- clean InP(110), surface In atom (bonded to 3 P, and to Ru of the adsorbate; 0.2 Å below the adsorbate-free surface's top heavy atom) beside reacted RuO4 (split into O3Ru (on In and P) and O (on In and P)), areal coverage of 0.68 per square nanometer: r2SCAN ΔSCF on r2SCAN+rVV10 geometries (remark: its lab check passed, but had no case like this; other products may be lower) core-level In 3d5/2 binding-energy shift (relative to the substrate's own line) -0.48 eV, initial-state part of the In 3d5/2 shift (relative to the substrate's own line) -0.57 eV, final-state (screening) part of the In 3d5/2 shift (relative to the substrate's own line) 0.09 eV
- α-cristobalite SiO$_2$(101) with 4.9 Q³ silanols/nm², In atom (bonded to 3 Br, and to O of the surface) of intact adsorbed InBr3, areal coverage of 0.61 per square nanometer: HSE06 ΔSCF on r2SCAN+rVV10 geometries (remark: not checked against measurements) core-level In 3d5/2 binding-energy shift (relative to In bonded to 3 Br in gaseous InBr3) -1.28 eV